DFT results

| Formula | Space group | Theory | Calculated smallest direct gap [eV] |
|---|---|---|---|
| rhombohedral ZnSrC2O6 | R-3 | DD-r²SCANH | 9.047 |